DFT results

With PET-MAD-S 1.6 (machine-learned potential), we obtain for PbSe2 [I4/mcm, tetragonal] ((001) in-plane biaxial strain of +1.5%) an energy relative to the unstrained cell of 3.155 meV/atom and a mean in-plane stress, positive in tension of 1.226 GPa.

Calculations on NbLuO4 [C2/m, monoclinic] (same cell size and shape as GaNbO4) with DD-RSH-CAM yield a theoretical smallest direct gap of 6.822 eV.

With optB88-vdW, we obtain for hexagonal-diamond Ge (ε_[1-100] = -2%, uniaxial) an energy relative to the unstrained cell of 3.216 meV/atom and a uniaxial stress, positive in tension of -2.198 GPa.

Calculations on Al2MgO4 [Imma, orthorhombic] with DFT (PBEsol) yield a lowest optical phonon at the zone centre (negative if imaginary) of 225.6 cm⁻¹, a mean lattice thermal conductivity at 300 K of 43.36 W/(m K) and a mean lattice thermal conductivity at 300 K with a single isotope of each element of 44.10 W/(m K). When Al2MgO4 (spinel, Fd-3m) is measured, the thermal conductivity is 0.15 W/(cm K), or 15 W/(m K) (single crystal, 298 K).

Calculations on TaNb2CN2 [Amm2] with LAK (remark: doubtful: it includes the strain energy of another functional's geometry) yield a formation energy of -0.94 eV per atom.

Calculations on Zn2STe [P3m1, trigonal] ((11-20) in-plane biaxial strain of -1.2%) with HSE06 hybrid DFT yield a theoretical smallest direct gap of 1.171 eV, an energy relative to the unstrained cell of 2.379 meV/atom and a mean in-plane stress, positive in tension of -1.310 GPa.

With r2SCAN meta-GGA, we obtain for monoclinic HfO2 [P21/c] (-1.2% uniaxial strain along [100]) an energy relative to the unstrained cell of 1.355 meV/atom and a uniaxial stress, positive in tension of -2.906 GPa.

With PET-MAD-S 1.6+D3(BJ) (machine-learned potential), we obtain for AlHgSF [P3m1, trigonal] (remark: without LO-TO splitting) a highest zone-center phonon of 838 cm⁻¹.